Calculated properties

Co2WSi2 in Fmmm
functional: PBEsol
Debye temperature from elastic wave velocities: 438.2 K